Simulation summary

With PBEsol on r2SCAN+rVV10 geometries, we obtain for perovskite BaZrO3 ((111) film at -2% biaxial strain, space group P-1, pseudocubic axes a ≤ b ≤ c) (remark: this method missed its lab check; its symmetry isn't settled) an optical permittivity along a of 4.94, an optical permittivity along b of 4.96 and an optical permittivity along c of 4.96.
With CCSD(T)//ωB97X-D3(BJ), we obtain for the gas-phase dissociative electron attachment e⁻ + 1,3-C4F6 → CF2CFCCF2 + F⁻ (parent molecule: hexafluoro-1,3-butadiene) (remark: not checked against measurements) a thermochemical threshold energy at 0 K of 1.33 eV.
With LAK on r2SCAN geometries, we obtain for an O atom (bonded to 1 Ga and 3 Zn at 1.83 to 2.18 Å) in amorphous gallium-zinc oxide (1:5 Ga:Zn) (pristine structure from quench run 1) (remark: such values missed their lab check; a learned potential made the glass) a quadrupole coupling C_Q of ¹⁷O of -2.80 MHz.
With HSE06 ΔSCF on r2SCAN+rVV10 geometries, we obtain for a C atom (bonded to 2 F and C, and to O of the surface) of intact adsorbed hexafluorobutadiene on bare α-Al2O3(0001) (coverage 0.73 per nm²) (remark: its lab check passed, but had no case like this) a core-level C 1s binding energy (from the vacuum level of the adsorbate-free surface, calibrated to one measured line) of 296.94 eV.
Calculations on Ag migration by the vacancy mechanism in Ta2N [P-31m] (on Ta's site, paired with a vacancy of Ta, rich limits set by the pure elements or spontaneous vacancies, ignoring other compounds) with r²SCAN (remark: this method missed its lab check; diffusion in real samples may be far faster) yield an activation energy of diffusion with equilibrium vacancies (Ta-rich) of 6.17 eV and an activation energy of diffusion with equilibrium vacancies (N-rich) of 4.63 eV.
With scalar-relativistic CCSD(T), we obtain for an isolated Ge⁰–Ir⁰ atom pair (energies in the center-of-mass system, classical scattering by the repulsive branch of the lowest state identified) (remark: not checked against measurements) a momentum-transfer cross section (at 100 eV) of 4.61 Å² and a momentum-transfer cross section (at 300 eV) of 3.03 Å².
Calculations on an interstitial H atom next to an O monovacancy in ordered Hf₀.₅Zr₀.₅O₂ [No. 7] (polar orthorhombic phase, Hf and Zr in alternate (001) planes, charge -1, on the O site with 2 Hf at 2.13 to 2.25 Å and 2 Zr at 2.13 to 2.26 Å, atom: Zr with 1 H at 2.08 Å and 6 O at 2.13 to 2.26 Å, 2.0 Å from the defect) with PBEsol ΔSCF on r2SCAN geometries (remark: such values missed their lab check, which had only other elements) yield a core-level Zr 3d binding-energy shift (relative to the perfect crystal) of -1.45 eV.
With r2SCAN+rVV10, we obtain for a surface Cu atom (bonded to 9 Cu, and to Al of the adsorbate; level with the adsorbate-free surface's top heavy atom; one of 2 alike) beside intact adsorbed AlEt3 on bare Cu(111) (coverage 1.14 per nm²) a shortest bond length Cu-Cu of 2.48 Å, a longest bond length Cu-Cu of 2.56 Å and a bond length Cu-Al (to the adsorbate) of 2.59 Å.
With PBEsol ΔSCF on r2SCAN+rVV10 geometries, we obtain for a C atom (in C9H23Al2O2; bonded to 3 H and C; one of 4 alike) of the adsorbed product of the step O-SiMe3* + [AlMe2(OiPr)]2 → O-Al2Me3(OiPr)2* + SiMe4 (earlier: SiMe3(NMe2) binds at O-H and loses NMe2 as HNMe2) on hydroxylated α-cristobalite SiO₂(101) (single silanols, 4.9 OH/nm²) (surface concentration Γ = 0.61 nm⁻²) (remark: not checked against measurements; the product may have lower forms) a core-level C 1s binding-energy shift (relative to C bonded to 3 H and C in gaseous [AlMe2(OiPr)]2) of -0.34 eV.
Calculations on the aqueous conversion of [Cd(H2O2)(OH)2(H2O)3] (octahedral, singlet, ligand bound by 1 OH, protonated at O and coordinated O) to [Cd(HO2)(OH)(H2O)4] (octahedral, singlet, ligand bound by 1 O, protonated at O) (balanced by liquid water; ligand, in any protonation state: peroxide) with ωB97M-V/SMD//B3LYP-D4 with 12 explicit outer waters and a learned potential's vibrations (remark: not checked against measurements; unsure by about 10 kJ/mol; a species often fell apart among outer waters) yield a standard Gibbs energy change at 25 °C of 13.0 kJ/mol.
Calculations on Hf(NH)I₂ adsorbed on the Hf/N-terminated HfN(100) surface with RPBE//rev-vdW-DF2 (remark: the same calculation in rev-vdW-DF2 missed its lab check; the program warned about an electronic state) yield a formation energy (against Hf(s), HI(g), NH3(g) and H2(g)) of -4.57 eV.
Calculations on a surface Si atom (bonded to 3 Co and 3 Si, and to F of the adsorbate; level with the adsorbate-free surface's top heavy atom; one of 3 alike) beside reacted WF6 (split into F5W (on Co and Si) and F (on Si)) on bare CoSi2(111), ending in a Si-Co-Si trilayer (coverage 0.91 per nm²) with r2SCAN on r2SCAN+rVV10 geometries (remark: other products may be lower) yield a Bader charge of Si (ground state) of 1.15 e, a Bader charge of Si (with the core hole, counting its charge) of 0.29 e and a range of the initial-state Si 2p3/2 shifts over the like atoms (highest less lowest) of 0.15 eV.
Calculations on Li on Ga's site in wurtzite GaN [P63mc] (charge -1, spin 1/2, about C3v symmetry) with r2SCAN on HSE06 geometries yield a net spin on all the Ga atoms of -0.03 electrons, a net spin on all the Li atoms of 0.01 electrons and a net spin on all the N atoms of 1.01 electrons.
Calculations on the reaction Ta(NMe2)5 → Ta(NMe2)4* + NMe2* (Ta(NMe2)5 = pentakis(dimethylamido)tantalum) on bare W(110) (1.13 nm² cell) with rev-vdW-DF2//r2SCAN+rVV10 (remark: r2SCAN+rVV10 missed its lab check on barriers; the adsorbed molecule has a nearly broken bond) yield an activation barrier (from the adsorbed state) of 0.02 eV.
With detailed balance with unit sticking on rev-vdW-DF2, we obtain for CH₃Cl/RuSi(110) (CsCl-type, Ru/Si-terminated) (remark: this method missed its lab check on binding energies) a log10 of the desorption rate constant in s⁻¹ (200 °C) of 10.7, a log10 of the desorption rate constant in s⁻¹ (300 °C) of 11.3 and a log10 of the desorption rate constant in s⁻¹ (400 °C) of 11.8.
With B2GP-PLYP-D3(BJ)//ωB97X-D3(BJ), we obtain for gaseous GaI3 (name: gallium triiodide) (remark: not checked against measurements; probably a little low, as the bonds to iodine come out too short) a vertical electron affinity of 0.85 eV and an anion vertical detachment energy of 2.91 eV.